We ran r²SCAN+D3(BJ) on palladium on the iridium site in BaIrSnGe (P4/nmm) (substitution level 1/8) and found that its density of states within about 0.4 eV of the Fermi level is 0.446 states/eV per atom.

We ran HISS on a (10-10)-oriented Sc4RhPd2Ga surface (R-3m) (t_film = 6.7 Å) (remark: doubtful: it includes the strain energy of another functional's geometry) and found that its surface energy is 1.58 J/m2.

When cadmium on the gallium site in TlSe-type In0.5Ga0.5Se (substitution level 1/8) is calculated with r²SCAN, the density of states within about 0.4 eV of the Fermi level is 0.217 states/eV per atom.

We ran rev-vdW-DF2 on a neutral titanium-site vacancy (site 2 of 2) in Ti3PtSe6 (R-3) (30-atom supercell, elemental reference states) (remark: doubtful: it includes the strain energy of another functional's geometry) and found that its defect formation energy is 3.51 eV.

When ordered Ta0.75Nb0.25PtSi (Pm) is calculated with PET-OMat-S (machine-learned potential), the shear modulus (Hill average) is 85.24 GPa, the Young's modulus (Hill average) is 226.2 GPa, the highest zone-centre vibration of the computed cell is 422.7 cm⁻¹, the energy of mixing from NbPtSi and TaPtSi in the Pnma structure is -1.837 meV/atom, the Poisson's ratio (Hill average) is 0.327 and the longitudinal speed of sound in a polycrystal is 4.899 km/s.

When a sheet of MoSSe (Pmma) (number of layers: 2) is calculated with LDA, the ionization energy is 5.56 eV.

We ran GGA-PBEsol on Ti4InC2P (P-6m2) and found that its density of states within about 0.2 eV of the Fermi level is 0.510 states/eV per atom, its shear modulus (Hill average) is 109.2 GPa, its Young's modulus (Hill average) is 266.7 GPa, its elastic constant C11 is 297.6 GPa, its elastic constant C12 is 87.58 GPa and its elastic constant C13 is 92.43 GPa.

When the (001) surface of Tl2CO3 (C2/m) (12.8 Å film) is calculated with TM, the ionization energy is 5.48 eV.

When S substituting for Te (site 3 of 3) in Pb5CdSe3Te3 (P3m1) (1 in 12) is calculated with r²SCAN, the lattice constant a is 4.418 Å, the lattice constant c is 21.65 Å, the mean distance from the doped site to its 6 nearest neighbours is 3.066 Å and the change in volume per atom is -1.079 %.

When In substituting for Cu in Cu2O (Pn-3m) (1 in 32) is calculated with r²SCAN+rVV10, the substitution energy is 0.16 eV.

When a (10-11)-oriented Cu7In6 surface (R-3m) (t_film = 4.4 Å) is calculated with AM05, the work function is 3.97 eV.

We ran r²SCAN+rVV10 on magnesium on the bismuth site in GeBi2Se4 (R-3m) (substitution level 1/8) and found that its computed widest gap near the Fermi level is 0.845 eV and its computed gap between filled and empty levels is 0.000 eV.